First-principles data

TiIrAg2 (P4/mmm) by SCAN -> density of states within about 0.2 eV of the Fermi level 0.648 states/eV per atom, mean Fermi velocity 3.245 10⁵ m/s, spin polarisation near the Fermi level 44.04 %, largest spin moment on one atom 0.608 μB
ordered LaIn0.5Ga1.5Al2 (Amm2), uniaxial strain ε = +1.6% along [001] by DFT (r2SCAN) -> lowest optical phonon at the zone centre (negative if imaginary) 74.89 cm⁻¹
ordered Sn0.125Ge0.125Si0.75 (P-42m) by DFT (r2SCAN) -> shear modulus (Hill average) 59.07 GPa, Young's modulus (Hill average) 143.6 GPa, elastic constant C11 144.7 GPa, elastic constant C12 54.67 GPa, elastic constant C13 53.85 GPa
Y3PdZn2 (P-3m1) by hybrid DFT (HSE06) -> formation energy -0.61 eV per atom
CaPd2AgZn2 (P-3m1) by DFT (PBEsol) -> lowest optical phonon at the zone centre (negative if imaginary) 65.44 cm⁻¹
chalcopyrite zinc tin arsenide (I-42d), +1% biaxial strain parallel to (001), zero out-of-plane strain by DFT (PBEsol) -> lowest optical phonon at the zone centre (negative if imaginary) 61.22 cm⁻¹
LuGeBi (Cmcm) by r2SCAN-L -> density of states within about 0.2 eV of the Fermi level 0.375 states/eV per atom
Ir5Pt (Cmmm), -1% equibiaxial strain in (001) by PET-MAD-S 1.6 (machine-learned potential) (remark: without LO-TO splitting) -> highest zone-center phonon 196 cm⁻¹
WAs2 (C2/m), -1.2% biaxial strain in the (010) plane by PET-OMat-S (machine-learned potential) (remark: without LO-TO splitting) -> highest zone-center phonon 305 cm⁻¹
NaAuGeSe2 (P2/c) by DFT (PBEsol) -> hole mass (harmonic mean over directions) 0.378 m_e, shear modulus (Hill average) 11.99 GPa, Young's modulus (Hill average) 31.16 GPa, Poisson's ratio (Hill average) 0.300, longitudinal speed of sound in a polycrystal 2.615 km/s
Hf4Se4Te3S (P3m1) by HSE06+D3(BJ) -> computed band gap 0.47 eV
ZnAl4Sb4S (R3m), applied [0001]–[1-100] shear of +2.25% by PET-OMat-S (machine-learned potential) -> lowest optical phonon at the zone centre (negative if imaginary) 35.58 cm⁻¹
TaNbSi3C5 (P3m1), at 3 GPa by DFT (PBEsol) -> resistivity from phonons at 300 K (in the basal plane) 107.6 μΩ cm, resistivity from phonons at 300 K (along c) 414.9 μΩ cm, electron-phonon coupling constant λ 0.958, electrons' mean free path at 300 K 1.910 nm
SrAl2Te4 (Cccm) by HSE12 -> computed smallest direct gap 2.618 eV
ordered MoS0.5Te1.5 (P-3m1), -2% equibiaxial strain in (0001) by r2SCAN+rVV10 (remark: without LO-TO splitting) -> highest zone-center phonon 410 cm⁻¹
SnPb5Si2 (I-4) by r2SCAN+SOC (remark: doubtful: it includes the strain energy of another functional's geometry) -> formation energy 0.28 eV per atom